First-principles data

formula, space group, method, density of electronic states g(E) within roughly 0.4 eV on either side of the Fermi level [states/eV per atom]
AlCr₂Mn₃, P4/mmm, GGA-PBEsol, 0.867